TiCo4Cu intermetallic [#216], neutral Ti-on-Cu antisite defect (TiCu), 24-site supercell by PBEsol -> electronic density of states near the Fermi level (within about 0.4 eV) 1.251 states/eV per atom, spin polarization near E_F -41.40 %, net μ_spin per cell 12.48 μ_B, max. atomic spin moment m_s 0.951 μ_B
V6PdAl [Pm-3], neutral Pd vacancy, 32-atom cell by MS-PBEl -> electronic density of states near the Fermi level (within about 0.4 eV) 1.294 states/eV per atom
La6Cu3Zn10In2Ga9 [#3], two widely spaced dopants by optPBE-vdW (remark: doubtful: the average over energy may be far from the value at the Fermi level itself, and can even change the other way) -> electronic density of states near the Fermi level (within about 0.4 eV) 0.411 states/eV per atom
Zr5Ti5Ge6 [Amm2], neutral Ti vacancy (5-fold site), 32-atom cell by LDA -> electronic density of states near the Fermi level (within about 0.4 eV) 0.668 states/eV per atom
Sr2Rh3PdGe4 [P-4m2], neutral Ge vacancy (site 1 of 3), 30-atom cell by r2SCAN+SOC -> electronic density of states near the Fermi level (within about 0.4 eV) 0.588 states/eV per atom
Hf2Ti2Al3 intermetallic [#65], Na substitutional on Hf (NaHf), 1 out of 8 by HSE06 -> electronic density of states near the Fermi level (within about 0.4 eV) 0.489 states/eV per atom
Cu2InBi2Se2O4 [I4/mmm], Sn substituting for In, 1 in 4 by LDA -> electronic density of states near the Fermi level (within about 0.4 eV) 0.240 states/eV per atom
MgSc3Ru2 intermetallic [#123] by AM05 -> electronic density of states near the Fermi level (within about 0.4 eV) 0.570 states/eV per atom
hafnium titanium carbide Hf5Ti2C7 [#12], neutral C vacancy (VC) (site 4 of 4), 42-site supercell by HSE06 -> electronic density of states near the Fermi level (within about 0.4 eV) 0.118 states/eV per atom
lithium ruthenium oxide LiRuO3 [#12] by optB88-vdW -> electronic density of states near the Fermi level (within about 0.4 eV) 0.468 states/eV per atom
iron cobalt nickel sulfide FeCoNi4S8 [#119], neutral S-on-Ni antisite defect (SNi), 28-site supercell by r2SCAN+rVV10 -> electronic density of states near the Fermi level (within about 0.4 eV) 0.531 states/eV per atom
TaNbMo2S8 [Pmm2] by LDA -> electronic density of states near the Fermi level (within about 0.4 eV) 0.371 states/eV per atom